## P3Sn (space group Pmm2)
LDA results
formation energy: 0.1 eV per atom

## AlMnW (space group I4mm)
RPA@r2SCAN results
formation energy: -0.1 eV per atom

## Ba2Bi2O5 (space group P21/c)
LAK results
remark: doubtful: it includes the strain energy of another functional's geometry
formation energy: -2.1 eV per atom

## Cu5Rh (space group P4/mmm)
r2SCAN results
formation energy: 0.0 eV per atom